Within r2SCAN meta-GGA, the half-Heusler ZrRuTe (100) surface is found to have a surface energy σ of 1.63 J m⁻². Within r2SCAN meta-GGA, the (012) surface of monoclinic WO3 (space group P21/c) is found to have a surface energy σ of 1.39 J m⁻². the Ag₂HgGeSeS₃ (010) surface (space group Cm, #8) was studied in r2SCAN meta-GGA, where its surface energy σ equals 0.34 J m⁻². The (100) surface of Rb3Cu5Se5 (space group Imm2) was studied in r²SCAN+rVV10, where its surface energy σ equals 0.40 J m⁻². The (221) surface of WMo2Tc (space group Fm-3m) was studied in r2SCAN meta-GGA, where its surface energy σ equals 3.17 J m⁻². the CdAlGe₃Si₃AsS (010) surface (space group Cm, #8) was studied in r2SCAN meta-GGA, where its surface energy σ equals 1.07 J m⁻². the NiCu₄Al₅ (11-1) surface (space group C2/m, #12) (no spin) was studied in r2SCAN meta-GGA, where its surface energy σ equals 1.66 J m⁻². Within r2SCAN meta-GGA, the Rh₃Sn₂Bi (20-21) surface (space group P-62m, #189) is found to have a surface energy σ of 1.29 J m⁻². the Cd₇SiAs₆ (100) surface (space group P2₁3, #198) was studied in r²SCAN+rVV10, where its surface energy σ equals 0.65 J m⁻². Within r2SCAN meta-GGA, the Nb₄As₃N (11-21) surface (space group P6₃/mmc, #194) is found to have a surface energy σ of 1.93 J m⁻². Within r2SCAN meta-GGA, the (10-17) surface of Hf4CN3 (space group R-3m) is found to have a surface energy σ of 1.87 J m⁻². Within r2SCAN meta-GGA, the SrCu₂Be (10-14) surface (space group R-3m, #166) is found to have a surface energy σ of 0.94 J m⁻².